MnB2TiO6 [R-3] by MACE-MPA-0 (machine-learned potential) → bulk modulus 140 GPa
Mg2GeSiO6 [P21/c] by PBEsol → bulk modulus 220 GPa
Ti4InSbN2 [P-6m2] by MACE-MPA-0 (machine-learned potential) → bulk modulus 153 GPa
BaYBi [I4/mmm] by PET-OMAD-S (machine-learned potential) → bulk modulus 31 GPa
Sr₄PSbI₂ [P2/m] by r²SCAN → bulk modulus 27 GPa
SrCaPd₂O₆ [Amm2] by PBEsol → bulk modulus 151 GPa
YNiIn₂ [Cmcm] by r²SCAN → bulk modulus 89 GPa
FeNi₂ [I4₁/amd] by MACE-MPA-0 (machine-learned potential) → bulk modulus 194 GPa
SrCaNi₃ [P3m1] by PBEsol → bulk modulus 42 GPa
RhTaO₄ [P2/c] by MACE-MPA-0 (machine-learned potential) → bulk modulus 191 GPa
Hg3TeSe2 [Cmc21] by PBEsol → bulk modulus 48 GPa
Ru₂Cu₃Al₅ [C2/m] by MACE-MPA-0 (machine-learned potential) → bulk modulus 127 GPa